Computed values

Hf2Te3 in P21/m
functional: r²SCAN
closest atom–atom distance: 2.837 Å

Ti5MnIr6 in P2/m
functional: PBEsol
remark: not the ground state
closest atom–atom distance: 2.618 Å

zirconium titanium molybdenum carbide (ZrTiMo2C4) in C2/m, #12
functional: PBEsol
closest atom–atom distance: 2.104 Å

mercury zinc selenide (HgZn2Se3) in Cc, #9
functional: HSE06
closest atom–atom distance: 2.462 Å

titanium tungsten nickel silicide (TiWNi2Si2) in P21/m, #11
functional: r²SCAN
closest atom–atom distance: 2.266 Å

In3Al2PSb4 in Cm, #8
functional: r²SCAN
closest atom–atom distance: 2.388 Å

lithium calcium iodide (Li2CaI4) in C2/m, #12
functional: HSE06
closest atom–atom distance: 2.733 Å

yttrium scandium aluminum nitride (YSc4AlN6) in C2/m, #12
functional: r²SCAN
closest atom–atom distance: 2.165 Å

hafnium palladium silicide (HfPdSi) in P21/m, #11
functional: r²SCAN
closest atom–atom distance: 2.450 Å

TiTaNb3 intermetallic in C2/m, #12
functional: r²SCAN
closest atom–atom distance: 2.776 Å

LaZnAl intermetallic in C2/m, #12
functional: r²SCAN
closest atom–atom distance: 2.640 Å

Bi3Te2Se2 in C2/m, #12
functional: r²SCAN
closest atom–atom distance: 2.929 Å